Ge on Hf's site near the interface of monoclinic HfO2(001) on amorphous SiO2, 0.5 Å into the monoclinic HfO2 from interface 2, at a site bonded to 7 O by hybrid DFT (HSE06) (remark: one site in one model; this method missed its lab check) -> transition level above valence band of monoclinic HfO2 (0/-2) 4.17 eV, transition level below conduction band of monoclinic HfO2 (0/-2) 1.51 eV, transition level above valence band of amorphous SiO2 (0/-2) 4.78 eV, transition level below conduction band of amorphous SiO2 (0/-2) 2.69 eV